Computed values

La5Pd2Au in I4/mcm, neutral Au vacancy, 32-atom cell by r2SCAN -> density of states within about 0.4 eV of the Fermi level 1.083 states/eV per atom
Ta₁₀Nb intermetallic, slab model of the (001) surface, ~7 Å slab cut parallel to {510} of the cubic parent structure, with Ti occupying the outermost Ta sites by vdW-DF3-opt1 -> density of states within about 0.2 eV of the Fermi level 1.301 states/eV per atom
Zr₃Ir₂PdAl₃ intermetallic, slab model of the (10-10) surface, ≈12-Å-thick layer with the outermost Zr substituted by Ti, indices in the ordered crystal's lattice basis by LDA -> density of states within about 0.2 eV of the Fermi level 0.675 states/eV per atom
indium aluminum arsenide (In₂AlAs₃) in No. 20, (1 1 0) surface plane, 16.9 Å thick by PBEsol -> ionization energy 4.72 eV
MnFe2CoPt2 in P4mm by PBEsol+SOC (remark: doubtful) -> net moment 0.91 μB/atom
Co3PdNi2 in P-6m2, (11-20) surface, 5.1 Å film by HSE06 (remark: doubtful) -> spin polarisation near the Fermi level 21.44 %
ordered Cd₀.₅Zn₀.₅S in No. 119, Zn-site In, 1 out of 8 by r2SCAN -> substitution energy 1.32 eV
ordered Cd₀.₇₅Hg₀.₂₅Se₀.₂₅Te₀.₇₅(0 1 0) slab in No. 8, 11.3 Å thick by HSE06 -> surface energy 0.20 J/m2